Computed values

We ran r2SCAN on a Zn atom (bonded to 4 O; 3.95 Å from the defect) at an O vacancy (charge 0; the missing O was bonded to 1 In, 1 Ga and 1 Zn; nearest metals Ga at 1.5 Å, Zn at 1.8 Å, In at 1.8 Å, In at 3.4 Å and Zn at 3.4 Å) in amorphous InGaZnO4 (cooled at 3 K/ps) (remark: such values missed their lab check; a learned potential made the glass) and found that its quadrupole coupling C_Q of ⁶⁷Zn is -20.9 MHz and its field-gradient asymmetry η is 0.66.